amorphous In-Ga-Zn oxide (In:Ga:Zn = 1:3:6), Ga atom (bonded to 4 O; 3.78 Å from the defect) at an O vacancy (charge +2; the missing O was bonded to 1 Ga and 2 Zn; nearest metals Zn at 1.9 Å, Ga at 2.4 Å, Zn at 2.5 Å, Ga at 2.8 Å and Zn at 3.6 Å) / r²SCAN (remark: not checked against measurements; a learned potential made the glass; without the cell's charged background, about 0.2 eV higher per unit of positive charge; with the core hole its sign may differ) / Ga 1s XPS binding energy shift (initial-state approximation) referenced to the mean of all Ga sites in the defect-free film 0.12 eV / ΔE_B(Ga 1s, initial state) with respect to the same site in the defect-free cell -0.15 eV
clean α-Al2O3(0001) surface, O atom (in C2H3O2; bonded to C; accepting an H bond from O) of reacted acetic acid (split into C2H3O2 (on Al) and H (on O)), coverage 0.73 per nm² / r2SCAN on r2SCAN+rVV10 geometries (remark: other products may be lower) / ground-state Bader charge of O -1.23 e / Bader charge on O in the core-hole state, including the charge of the hole -0.70 e / extra electrons in the adsorbate's Bader volumes with the core hole relative to the ground state (overestimate of charge transfer) 0.13